PET-OMAD-S (machine-learned potential) run on Y₃Pd₄ (space group #148), neutral N interstitial, yttrium-rich, 28 atoms/cell finished: defect formation energy = -0.5 eV
DFT-PBEsol run on ordered AlP₀.₂As₀.₈ (space group #160), substitutional In on the Al site (site 1 of 5), sublattice concentration 1/15 finished: calculated largest gap near E_F = 1.205 eV, calculated highest occupied to lowest unoccupied eigenvalue gap = 1.205 eV
PBE+rVV10L run on MgZnO2 (space group P3m1), neutral O interstitial, 36-atom cell, from the pure elements (remark: doubtful: it includes the strain energy of another functional's geometry) finished: defect formation energy = 1.8 eV
PW91 run on Sr₂ScVO₆ (space group #87) finished: V/N = 12 Å³/atom
LAK run on InAl2N3 (space group P3m1), Se substituting for N (site 4 of 6), 1 in 18 finished: calculated largest gap near E_F = 0.837 eV, calculated highest occupied to lowest unoccupied eigenvalue gap = 0.000 eV
r²SCAN+SOC run on ordered YSc₀.₅In₀.₅N₂ (space group #166) finished: effective mass of electrons = 0.42 mₑ
HSE06@PBE run on GaAlP2 (space group Pmn21), (100) surface, 7.7 Å film finished: electron affinity (EA) = 3.6 eV
DFT (r2SCAN) run on Ni3In2Bi2 (space group C2/m) finished: V/N = 19 Å³/atom
optB86b-vdW run on Ir2Pd (space group I4/mmm) finished: mean density of states in a window of roughly ±0.4 eV centred on E_F = 1.247 states/eV per atom
DFT-PBEsol run on In5AlN6 (space group P3m1), neutral Al interstitial, 36-atom cell finished: greatest distance moved by any host atom = 1.925 Å
DFT-PBE run on Pb₃S₂Se (space group #164) finished: E_f = -0.6 eV per atom
HSE06@PBE run on PbCdS₂(112̄0) surface (space group #166), slab thickness = 6.0 Å finished: electron affinity (EA) = 3.9 eV
BLYP run on ordered Na₀.₅Li₀.₅NbO₃ (space group #146), neutral Li-on-Nb antisite defect (site 1 of 2), relative to the pure elements, supercell of 40 atoms (remark: doubtful: it includes the strain energy of another functional's geometry) finished: defect formation energy = 11.3 eV
DFT-PBE run on rock-salt lead sulfide(110) surface, slab thickness = 10.6 Å (remark: doubtful: the gap is so narrow that the bands may be crossed or inverted) finished: calculated lowest direct bandgap = 0.123 eV [experimental value: bulk PbS (rocksalt, Fm-3m): smallest direct gap 0.41 eV (300 K, direct)]
PET-MAD-S 1.6 (machine-learned potential) run on Bi2Sb2Se3Te3 (space group Cm) finished: E_f = -0.3 eV per atom
PET-OMat-S (machine-learned potential) run on Ti₂InC MAX phase, substitutional Mg on the In site, sublattice concentration 1/8 finished: substitutional energy = 0.7 eV
r²SCAN+rVV10 run on TiAsCl (space group #156), nanosheet, 1 monolayer finished: cleaving energy = 0.3 J/m²
MACE-MPA-0 (machine-learned potential) run on scandium oxide (Sc₂O₃) (space group #12), (100) surface, slab thickness = 5.6 Å finished: specific surface energy = 0.9 J/m²
DFT (r2SCAN) run on Al₇BN₈ (space group #156) finished: E_f = -1.5 eV per atom
DFT (r2SCAN) run on Bi₃Sb₃Se₃Te₂S₄, nanosheet (remark: doubtful) finished: E_vac − E_VBM = 5.7 eV
DFT (LDA) run on MgPb₃O₄ (space group #107), nanosheet, 2L (remark: doubtful) finished: E_vac − E_VBM = 4.7 eV
DFT-PBE run on Ru₂PtCoAl₂(110) surface (space group #99), slab thickness = 4.1 Å finished: mean density of states in a window of roughly ±0.2 eV centred on E_F = 1.074 states/eV per atom, spin polarization near the Fermi level = -6.42 %, maximum spin magnetic moment on a single atom = 1.153 Bohr magnetons
PBE+D3(BJ) run on CdTiCl₆ (space group #5), nanosheet, 1 monolayer finished: mean NN distance = 2.396 Å, out-of-plane distance between the outermost atoms = 2.798 Å, length of lattice vector a = 6.400 Å
PBE+D3(BJ) run on MoVS3Se (space group P3m1) finished: mean density of states in a window of roughly ±0.4 eV centred on E_F = 0.325 states/eV per atom, spin polarization near the Fermi level = -25.25 %, maximum spin magnetic moment on a single atom = 0.678 Bohr magnetons